Computed values

* Nb4VCN4 (space group P-6m2): PBEsol lowest optical phonon frequency at Γ (imaginary shown as negative) 107.8 cm^-1, ρab (phonon-limited, 300 K) 16.13 uOhm cm, c-axis electron-phonon resistivity at 300 K 68.71 uOhm cm, electron-phonon coupling constant λ 0.190, 300 K electron mean free path 10.12 nm
* Al2SSe2 (space group Cc): PBEsol lowest optical phonon frequency at Γ (imaginary shown as negative) 66.19 cm^-1, mean high-frequency relative permittivity 5.816, mean long-wavelength refractive index 2.412
* MgCo (space group P4/mmm, no. 123): r²SCAN lowest optical phonon frequency at Γ (imaginary shown as negative) 246.7 cm^-1
* rubidium tetrachlorochromate(II) (Rb₂CrCl₄) (space group I4/mmm, no. 139): PET-OMat-S (machine-learned potential) lowest optical phonon frequency at Γ (imaginary shown as negative) 50.46 cm^-1
* BaCaNi (space group P2₁/m, no. 11): LDA lowest optical phonon frequency at Γ (imaginary shown as negative) 52.83 cm^-1
* MgZn₄Se₂Te₃ (space group R3m, no. 160), +2% uniaxial strain along [1-100]: r²SCAN lowest optical phonon frequency at Γ (imaginary shown as negative) 28.50 cm^-1
* BaMg₂In₂ (space group I4/mmm, no. 139): HSE06 lowest optical phonon frequency at Γ (imaginary shown as negative) 68.27 cm^-1
* In₄PBi₃ (space group P4̄3m, no. 215), on the lattice of In4AsBi3: optB88-vdW lowest optical phonon frequency at Γ (imaginary shown as negative) 18.98 cm^-1
* AcCuOTe (space group P4/nmm, no. 129), +2% biaxial strain in the (001) plane: r²SCAN lowest optical phonon frequency at Γ (imaginary shown as negative) -28.08 cm^-1, mean high-frequency relative permittivity 7.423, mean long-wavelength refractive index 2.724
* alpha-vanadium(V) oxide, +4.5% uniaxial strain along [010]: MACE-MPA-0 (machine-learned potential) (remark: doubtful: it relaxed to a cell whose proportions differ from the given one's by over 8%) lowest optical phonon frequency at Γ (imaginary shown as negative) 64.68 cm^-1
* CdZn₃S₃Se (space group R3m, no. 160), +4.5% shear strain between [0001] and [11-20]: r²SCAN lowest optical phonon frequency at Γ (imaginary shown as negative) 40.30 cm^-1
* L10 TaIr: PET-MAD-S 1.6 (machine-learned potential) lowest optical phonon frequency at Γ (imaginary shown as negative) 104.9 cm^-1
* VFe₄AlSi₂ (space group R3̄m, no. 166), -1.5% biaxial strain in the (10-10) plane: r²SCAN lowest optical phonon frequency at Γ (imaginary shown as negative) 213.6 cm^-1
* Ba₂TaO₄ (space group I4/mmm, no. 139), at 4 GPa: SevenNet-0 (machine-learned potential) lowest optical phonon frequency at Γ (imaginary shown as negative) 83.69 cm^-1
* VFeF₆ (space group R3̄, no. 148), +1% biaxial strain in the (0001) plane: PBEsol lowest optical phonon frequency at Γ (imaginary shown as negative) 27.22 cm^-1
* KSnFI₂ (space group P2₁/m, no. 11), -1.5% biaxial strain in the (001) plane: r2SCAN+D3(BJ) lowest optical phonon frequency at Γ (imaginary shown as negative) 36.91 cm^-1